Simulation summary

r²SCAN+rVV10//rev-vdW-DF2 gives CH₂CHCHCH₂/Ir(100) (1.19 nm² cell) an average adsorption energy per adsorbate at a coverage of 0.8 nm⁻² (negative if bound) of -3.48 eV, an average adsorption energy per adsorbate at a coverage of 1.7 nm⁻² (negative if bound) of -3.44 eV, an average adsorption energy per adsorbate at a coverage of 2.5 nm⁻² (negative if bound) of -3.33 eV and an average adsorption energy per adsorbate at a coverage of 3.4 nm⁻² (negative if bound) of -3.26 eV.